DFT results

| Compound | Space group | Case | Theory | Remark | Result |
|---|---|---|---|---|---|
| Mo3Ni2N | P4132 | S substituting for N, 1 in 4 | PBEsol | - | near-Fermi-level density of states (DOS, window half-width ≈ 0.4 eV) 0.675 states/eV per atom |
| Nb5Au2 | #139 | - | PBEsol | - | near-Fermi-level density of states (DOS, window half-width ≈ 0.4 eV) 0.903 states/eV per atom |
| Ti3Nb13 | #38 | - | PBEsol | - | near-Fermi-level density of states (DOS, window half-width ≈ 0.4 eV) 1.495 states/eV per atom |
| HfUN2 | #123 | - | MS-B86bl | - | near-Fermi-level density of states (DOS, window half-width ≈ 0.4 eV) 0.853 states/eV per atom; excess enthalpy over a mechanical mixture of Fm-3m UN and Fm-3m HfN -12.20 meV per atom |
| W3Mo3Cr2N8 | #156 | - | PBEsol | - | near-Fermi-level density of states (DOS, window half-width ≈ 0.4 eV) 0.507 states/eV per atom; GH 235.1 GPa; E_Hill 585.4 GPa; single-crystal elastic constant C11 670.8 GPa; single-crystal elastic constant C12 220.2 GPa; single-crystal elastic constant C13 217.0 GPa |
| Ba3CaRu2O8Cl | #1 | far pair | OFR2 | - | near-Fermi-level density of states (DOS, window half-width ≈ 0.4 eV) 0.581 states/eV per atom |
| HfTiInN | #164 | Fe on the Ti site (Fe_{Ti}), 1 in 8 | r2SCAN | - | near-Fermi-level density of states (DOS, window half-width ≈ 0.4 eV) 0.390 states/eV per atom; spin polarization around the Fermi energy -3.08 %; net magnetic moment of the simulation cell (spin only) 2.99 μB; maximum local spin moment 2.890 μB |
| Ru2Al3 | #139 | - | OFR2 | - | near-Fermi-level density of states (DOS, window half-width ≈ 0.4 eV) 0.339 states/eV per atom |
| La6Sb3As2Te | #12 | neutral vacant As site (Va_{As}), 36-atom cell | r2SCAN | - | near-Fermi-level density of states (DOS, window half-width ≈ 0.4 eV) 0.371 states/eV per atom |
| TaPd | P4/nmm | Ca substituting for Ta, 1 in 16 | HSE06 | - | near-Fermi-level density of states (DOS, window half-width ≈ 0.4 eV) 0.350 states/eV per atom |
| Sc4Cu2GaAl | #166 | Pb on the Al site (Pb_{Al}), 1 in 4 | BEEF-vdW | - | near-Fermi-level density of states (DOS, window half-width ≈ 0.4 eV) 0.746 states/eV per atom |
| CaSi3 | #139 | Mg on the Ca site (Mg_{Ca}) (17-fold site), 1 in 16 | HSE06 | - | near-Fermi-level density of states (DOS, window half-width ≈ 0.4 eV) 0.288 states/eV per atom |
| Ta8V8Fe5Co3 | P422 | - | PBEsol | - | near-Fermi-level density of states (DOS, window half-width ≈ 0.4 eV) 1.230 states/eV per atom; excess enthalpy over a mechanical mixture of P4/nbm TaVCo and P4/nbm TaVFe 0.448 meV per atom |
| CrFeIr2 | #25 | - | PBEsol | doubtful: the cells may be in different spin or electronic states, so their differences needn't come from the stated change | near-Fermi-level density of states (DOS, window half-width ≈ 0.4 eV) 0.929 states/eV per atom |
| SrNiRuGe2 | #22 | - | r2SCAN | - | near-Fermi-level density of states (DOS, window half-width ≈ 0.4 eV) 0.393 states/eV per atom |
| Ni3CuAl4 | #47 | neutral Ni antisite on the Cu site (Ni_{Cu}), 32-atom cell | HSE06 | - | near-Fermi-level density of states (DOS, window half-width ≈ 0.4 eV) 0.256 states/eV per atom |
| Nb4O5 | #137 | Zr on the Nb site (Zr_{Nb}), 1 in 16 | r2SCAN | - | near-Fermi-level density of states (DOS, window half-width ≈ 0.4 eV) 0.290 states/eV per atom |
| Ca2Pd4Ga3Sb | #115 | neutral vacant Pd site (Va_{Pd}) (site 2 of 3), 30-atom cell | PBEsol | - | near-Fermi-level density of states (DOS, window half-width ≈ 0.4 eV) 0.445 states/eV per atom |
| BaCrS3 | #194 | - | optB86b-vdW+SOC | - | near-Fermi-level density of states (DOS, window half-width ≈ 0.4 eV) 0.616 states/eV per atom; maximum local spin moment 1.805 μB; largest orbital moment magnitude on any atom 0.031 μB |
| Zr3Ni2Si4 | #12 | neutral vacant Zr site (Va_{Zr}) (12-fold site), 27-atom cell | PBEsol | - | near-Fermi-level density of states (DOS, window half-width ≈ 0.4 eV) 0.497 states/eV per atom |
| V2CoGa | P4/mmm | neutral Co-on-Ga antisite, 32-atom cell | r2SCAN | - | near-Fermi-level density of states (DOS, window half-width ≈ 0.4 eV) 0.988 states/eV per atom |
| TaW3Se6Te2 | #187 | - | rev-vdW-DF2 | - | near-Fermi-level density of states (DOS, window half-width ≈ 0.4 eV) 0.220 states/eV per atom |
| WMo4N5 | #187 | P on the N site (P_{N}) (site 3 of 3), 1 in 20 | HSE06 | - | near-Fermi-level density of states (DOS, window half-width ≈ 0.4 eV) 0.409 states/eV per atom |
| TiTaPt2Al4 | #25 | - | GAM | - | near-Fermi-level density of states (DOS, window half-width ≈ 0.4 eV) 0.675 states/eV per atom |